First-principles data

- IrSi [Pnma], Br interstitial migration, at rest Br takes a site of Si and pushes that atom out, at the highest saddle for diffusion in three dimensions, Br next to 4 Si and 2 Ir, host Si displaced off the lattice sites: DFT-r2SCAN vibrational energy ħω of Br in the fixed host (lower of two modes across the path) 20 meV, vibrational energy ħω of Br in the fixed host (higher of two modes across the path) 30 meV